Simulation summary

With DFT-PBEsol, we obtain for the KH2MnPO5(100) surface (space group Pmn21) (8.5-Å-thick slab) (remark: not the ground state) a net magnetization of 0.50 μ_B/atom.